Simulation summary

LDA gives Nb6RuAlC4 (P-6m2, no. 187) a theoretical E_gap of 0.00 eV.
r²SCAN predicts that W4Se5Te3 (P3m1) (+2% uniaxial strain along [1-100]) has a theoretical minimum direct band gap of 0.461 eV.
LDA gives Na2PdH6 (Fm-3m) (+1% uniaxial strain along [001]) a theoretical E_gap of 2.65 eV.
PET-MAD-S 1.6 (machine-learned potential) gives Cs2MgI3Cl (Immm, no. 71) a formation energy of -1.85 eV atom⁻¹.